DFT results

O-vacancy defect near the SiO2/Si(001) interface, structure 2, 1.4 Å into the Si from interface 1, total charge 0, reaction: Si-Si + H2S → Si-SH + H-Si by r2SCAN+rVV10 (remark: one path at one site in one model; may include a change elsewhere in the stack; not checked against measurements) => forward barrier 1.10 eV, reverse barrier 1.63 eV, reaction energy (final less initial state) -0.53 eV